DFT results

With r2SCAN on r2SCAN+rVV10 geometries, we obtain for the reaction Si-O + H2 → Si-H + H-O of one molecule with one Si-O bond in organosilicate glass (SiCOH) with one methyl group to three Si (modelled as Si30C10O55H30) (at one 1.61 Å bond picked as typical, with the attacked Si bonded to 4 O, and the leaving O to 2 Si at an angle of 132° to the bond) (remark: the same calculation in r2SCAN+rVV10 missed its lab check on reaction energies; the glass is a bond-switching model) a reaction energy ΔE referenced to the isolated molecule and the bare glass, negative if favorable of 1.67 eV.
Calculations on the gas-phase reaction RuCp2 + H2O → RuCp(OH) + CpH with r2SCAN-D4//PBE0-D3(BJ) (remark: not checked against measurements; the saddle lies below the separated products; the barrier from the reactants' complex may be much higher) yield a ΔH^‡ at 298 K for one step, referenced to isolated reactants of 178.3 kJ/mol.
Calculations on the SiCl$_3$N(CH$_3$)$_2$ adsorbate on the Si termination of hexagonal MoSi$_2$(10$\bar{1}$1) with optB88-vdW//rev-vdW-DF2 (remark: the same calculation in rev-vdW-DF2 missed its lab check on binding energies) yield a ΔG$_{ads}$ (harmonic approximation, 200 °C, 10 Pa) of 0.54 eV, a ΔG$_{ads}$ (harmonic approximation, 300 °C, 10 Pa) of 0.81 eV and a ΔG$_{ads}$ (harmonic approximation, 400 °C, 10 Pa) of 1.07 eV.
With B3LYP-D4/C-PCM, we obtain for the first transition state in the aqueous cleavage of the Si-O bond of Si(OH)3-OB(OH)3⁻ (a cluster model of borosilicate glass) by OH⁻ (3 further explicit waters, etchant at 1 mol/L, associative path; at this point: Si-O forms) (remark: continuum solvation is poor at so high a charge) an interatomic distance r(Si-O) for the bond to the departing group of 1.619 Å, an unsigned wavenumber of the imaginary mode of 230 1/cm, a length of the forming Si–O bond of 2.316 Å and an angle θ between the incipient bond and the bond to the leaving group (LG) of 83 °.
Calculations on the reaction O-H* + O-BCl2* → (O)2BCl* + HCl (later ligand exchange; following O-H* + BCl3 → O-BCl2* + HCl; the grafted B is bonded to one O and one OH of the surface) on amorphous SiO2 with 4.1 OH per nm² (1.45 nm² cell) with ωB97M-V//r2SCAN+rVV10 with a CCSD(T) cluster correction (remark: r2SCAN+rVV10 missed its lab check on barriers; one patch of a glass that a learned potential made) yield an activation barrier of 0.67 eV and an activation energy of the reverse reaction starting from the adsorbed products of 1.03 eV.
With DFT-r2SCAN, we obtain for an O atom (bonded to 1 In, 1 Ga and 1 Zn; 3.35 Å from the defect) at an O vacancy holding one H (charge +1; as H on metal; the missing O was bonded to 1 In, 2 Ga and 1 Zn; nearest metals Ga at 1.9 Å, Zn at 2.1 Å, In at 2.3 Å, Ga at 2.5 Å and Ga at 2.9 Å) in amorphous form of InGaZnO$_4$ (remark: such values missed their lab check; a learned potential made the glass) a NQCC C_Q for ¹⁷O of 5.47 MHz and a quadrupole asymmetry parameter η of 0.31.
Calculations on the H$_2$O$_2$ + Si(OH)$_3$(SiH$_2$OH) reaction yielding H$_2$O + Si(OH)$_3$(OSiH$_2$OH) in water (purely implicit solvation in pure water, undissociated molecules at 1 M) with ωB97M-V/C-PCM//B3LYP-D4 (remark: checked against only a few measurements) yield a change in Gibbs energy on reaction at 25 °C of -584.8 kJ/mol.
With DFT (LDA), we obtain for a 5-layer stack of BN in Ab Bc Ab Bc Cb stacking (stacking notation starts at the bottom, capitals mark anions) (remark: not checked against measurements) a valence band maximum with respect to the top-surface vacuum level of -5.985 eV and an energy of the conduction band bottom with the top-side vacuum level set to zero of -1.942 eV.